DFT results

r2SCAN (VASP, on a learned potential's structure, mesh: 2) predicts that Al hopping along Si¹⁺-Si¹⁺-O at a Si(110)/SiO2 interface, model A (entry 61: Si-Si 2.31 Å, Si-O-Si 150°) has a defect formation energy E_form, taking the atom in crystalline silicon as the reference of 3.13 eV and a migration barrier of 0 eV. PET-MAD (a learned potential) predicts that As migration along Si¹⁺–O–Pb (Pb on the Si⁴⁺ site) at the Si(110)/SiO₂ interface (model A, crossing 34, ∠Si–O–Si = 164°) under +0.7% strain has a defect formation energy E_form, taking the atom in crystalline silicon as the reference of 2.59 eV and a final-state energy relative to the initial state of the hop of -0.582 eV. PET-MAD (a learned potential) predicts that iodine diffusion via O-Si⁴⁺-O around site 3 (Si-O-Si bond angles of 115° and 144°) in amorphous SiO₂ in the presence of an O vacancy has a defect formation energy E_form, taking the atom in crystalline silicon as the reference of -0.359 eV and a migration barrier of 0.447 eV. PET-MAD (a learned potential) gives Ge hopping along Ge(for Si³⁺)-O-Si⁴⁺ at a Si(110)/SiO2 interface, model G (across 7: Si-O-Si 130°) at -9.0% strain a defect formation energy E_form, taking the atom in crystalline silicon as the reference of 1.76 eV and a final-state energy relative to the initial state of the hop of 1.49 eV. PET-MAD (a learned potential) predicts that the interfacial Si hop via Si⁰-Si³⁺-O in Si(111)/SiO₂ (model A, entry #10, 2.34 Å Si-Si bond, 131° Si-O-Si angle) has a defect formation energy E_form, taking the atom in crystalline silicon as the reference of 3.79 eV and a final-state energy relative to the initial state of the hop of 0.155 eV. PET-MAD (a learned potential) gives Sb migration along Si¹⁺–O–Sn (Sn on the Si⁴⁺ site) at the Si(110)/SiO₂ interface (model A, crossing 34, ∠Si–O–Si = 164°) under +0.7% strain a defect formation energy E_form, taking the atom in crystalline silicon as the reference of 2.94 eV and a final-state energy relative to the initial state of the hop of -1.49 eV. HSE06 gives Na hopping along Si⁰-Si²⁺-O at a Si(001)/SiO2 interface, model A (entry 10: Si-Si 2.37 Å, Si-O-Si 138°) a defect formation energy E_form, taking the atom in crystalline silicon as the reference of -0.777 eV, a final-state energy relative to the initial state of the hop of -1.98 eV and a migration barrier of 0.33 eV. PET-MAD (a learned potential) predicts that Si hopping along Si⁴⁺-NH(for O)-Si⁴⁺ in amorphous SiO2, model G (across 21: Si-O-Si 130°) has a defect formation energy E_form, taking the atom in crystalline silicon as the reference of 3.52 eV and a migration barrier of 0.883 eV. PET-MAD (a learned potential) predicts that the Ga hop along Si²⁺-O-Si³⁺ at Si(001)/SiO₂ (interface model B, across site 19, ∠Si-O-Si = 148°, ε = -1.2%) has a defect formation energy E_form, taking the atom in crystalline silicon as the reference of 4.08 eV and a final-state energy relative to the initial state of the hop of 0.949 eV. PET-MAD (a learned potential) gives Ge migration along the O–Zn–O path (Zn replacing Si⁴⁺) at the Si(001)/SiO₂ interface under -3.0% strain (model A, around site 8, Si–O–Si angles of 134° and 125°) a defect formation energy E_form, taking the atom in crystalline silicon as the reference of -1.94 eV and a migration barrier of 2.89 eV. PET-MAD (a learned potential) predicts that Ge migration along O-Si⁴⁺-Se (Se substituting for O) at the Si(110)/SiO₂ interface (model D, site 12, Si-O-Si angles 128° and 127°) has a defect formation energy E_form, taking the atom in crystalline silicon as the reference of 3.56 eV and a final-state energy relative to the initial state of the hop of -0.658 eV. HSE06 gives a single hop of P along Si(2+)-O-Si(3+) at the interface of SiO₂ with (001)-oriented silicon (structural model B, across site 24, bridge angle 152°) a defect formation energy E_form, taking the atom in crystalline silicon as the reference of 3.09 eV, a final-state energy relative to the initial state of the hop of 0.121 eV and a migration barrier of 0.808 eV. HSE06 gives Si migration along the Si⁰–C–O path, with C substituting for Si¹⁺, at the Si(110)/SiO₂ interface under +1.0% strain (model G, entry 55, Si–Si distance 2.34 Å, Si–O–Si angle 150°) a defect formation energy E_form, taking the atom in crystalline silicon as the reference of 2.73 eV and a final-state energy relative to the initial state of the hop of -2.45 eV. PET-MAD (a learned potential) gives H hopping along O-Si⁴⁺-O at a Si(111)/SiO2 interface, model E (around 1: Si-O-Si 121° and 128°) at -1.5% strain a defect formation energy E_form, taking the atom in crystalline silicon as the reference of 0.0768 eV and a migration barrier of 0.968 eV. PET-MAD (a learned potential) predicts that a-SiO₂ model C with C migrating around site 60 along O-Si(IV)-O (Si-O-Si = 131° and 129°) has a defect formation energy E_form, taking the atom in crystalline silicon as the reference of 4.11 eV and a migration barrier of 1.46 eV. r2SCAN (VASP, relaxed, arrangements: 3, spin orbit: False) predicts that Ge hopping along Si¹⁺-Sn(for Si²⁺)-O at a Si(110)/SiO2 interface, model D (entry 71: Si-Si 2.49 Å, Si-O-Si 163°) at +2.0% strain has a defect formation energy E_form, taking the atom in crystalline silicon as the reference of 2.78 eV and a final-state energy relative to the initial state of the hop of -1.40 eV. PET-MAD (a learned potential) gives Li hopping along O-Si⁴⁺-O at a Si(001)/SiO2 interface, model B (around 28: Si-O-Si 153° and 134°) at -1.5% strain a defect formation energy E_form, taking the atom in crystalline silicon as the reference of -1.22 eV and a final-state energy relative to the initial state of the hop of -0.146 eV. PET-MAD (a learned potential) predicts that lead diffusing via Si⁰–Si³⁺–O at the SiO₂/Si(001) interface strained by +7.5% (model A, entry 5: d(Si–Si) = 2.33 Å, ∠Si–O–Si = 131°) has a defect formation energy E_form, taking the atom in crystalline silicon as the reference of 1.34 eV and a final-state energy relative to the initial state of the hop of 1.60 eV. PET-MAD (a learned potential) predicts that the Si(III)–AlH–Ge migration path of O at the Si(110)–SiO₂ boundary (structure D, bridging O replaced by AlH and the second Si(III) by Ge, across site 13, Si–O–Si = 137°) has a defect formation energy E_form, taking the atom in crystalline silicon as the reference of -2.28 eV and a final-state energy relative to the initial state of the hop of 1.56 eV. r2SCAN (VASP, relaxed) predicts that S hopping along Si⁴⁺-O-S(for Si⁴⁺) in amorphous SiO2, model A (across 31: Si-O-Si 142°) has a defect formation energy E_form, taking the atom in crystalline silicon as the reference of 1.43 eV and a final-state energy relative to the initial state of the hop of -1.35 eV. r2SCAN (CP2K, relaxed) gives As migration along Si³⁺–O–Si³⁺ at the Si(111)/SiO₂ interface under -7.0% strain (model A, across site 14, Si–O–Si angle 136°) a defect formation energy E_form, taking the atom in crystalline silicon as the reference of 3.77 eV and a migration barrier of 0.659 eV. HSE06 predicts that Pb hopping along Si⁰-Ge(for Si³⁺)-S(for O) at a Si(001)/SiO2 interface, model A (entry 1: Si-Si 2.39 Å, Si-O-Si 118°) at +2.5% strain has a defect formation energy E_form, taking the atom in crystalline silicon as the reference of 2.56 eV and a final-state energy relative to the initial state of the hop of -0.928 eV. r2SCAN (CP2K, relaxed, test path: True) predicts that O hopping along O-Si⁴⁺-O in amorphous SiO2, model A (around 3: Si-O-Si 119° and 126°) has a defect formation energy E_form, taking the atom in crystalline silicon as the reference of 4.35 eV and a migration barrier of 1.39 eV. PET-MAD (a learned potential) predicts that O hopping along Si³⁺-CH2(for O)-Si⁴⁺ at a Si(001)/SiO2 interface, model A (across 1: Si-O-Si 118°) has a defect formation energy E_form, taking the atom in crystalline silicon as the reference of 1.35 eV and a migration barrier of 0.956 eV.